Q: What does r2SCAN meta-GGA give for the recoil ejection of F from the surface of F-Si(100)(2×1) with one Si-F bond on each dimer atom (kick 25° from the outward normal at a random open azimuth to the F atom, which has 1 F-Si bond to the surface and is outermost, 1.18 nm² cell at 0 K) (remark: Bader's method divides the host's own bonds unreliably)?
A: The mean Bader charge ⟨q_Si⟩ of its bonding partners before the recoil is 0.82 e.